Formula & Symmetry & System & Method & Electronic density of states near the Fermi level (within about 0.4 eV) [states/eV per atom] \\
\hline
PbO2 & Pnma & H_O center (4-fold site), sublattice concentration 1/16 & GGA-PBEsol & 0.085 \\
Ti3TaAl8 & Amm2 & - & r²SCAN & 0.400 \\
FeZn2Al6 & P31m & - & TM & 0.416 \\
AgCu6In & P-6m2 & H_i^0 center, calculated in a cell of 24 atoms & BEEF-vdW & 0.247 \\
Na2LiAu3 & P63/mmc & Ag_Na center, sublattice concentration 1/12 & GGA-PBEsol & 0.251 \\
1T-PtSe2 & P-3m1 & Be substituting for Pt, 1 in 9 & r²SCAN & 0.234 \\
Ca2IrCuN & P4/mmm & Sn substituting for Ir, 1 in 6 & r²SCAN & 0.329 \\
Sc5GeS5 & C2/m & - & r2SCAN+SOC & 0.222 \\